Simulation summary

According to r2SCAN, V5Cr [Cmmm] has a Curie Weiss temperature of 23 K.